We ran r2SCAN on F on S's site next to N on S's site in 2H-MoS2 in P63/mmc (2H polytype, at the measured lattice, charge -1, Cs symmetry, atom: the defect's N, with 3 Mo as neighbours) and found that its on-site force constant along the stiffest axis (all other atoms fixed) is 17.1 eV/Å², its self-force constant along the middle principal axis with the rest of the lattice frozen is 16.9 eV/Å² and its on-site force constant along the softest direction (all other atoms fixed) is 14.1 eV/Å².
When silicon replacing hafnium next to silicon replacing hafnium in HfZrO4 in Pc, monoclinic (polar orthorhombic phase, Hf and Zr in alternate (001) planes, charge 0, C1 symmetry, atom: the defect's Si with the longer distance to its nearest O, with 5 O as neighbours) is calculated with r2SCAN, the on-site force constant along the stiffest axis (all other atoms fixed) is 28.3 eV/Å², the self-force constant along the middle principal axis with the rest of the lattice frozen is 25.1 eV/Å² and the on-site force constant along the softest direction (all other atoms fixed) is 17.6 eV/Å².